Al(dmap)(CH3)2 adsorbed on Cu(111), dmap: 1-dimethylamino-2-propoxide by rev-vdW-DF2 => C-N bond length within the adsorbate 1.48 Å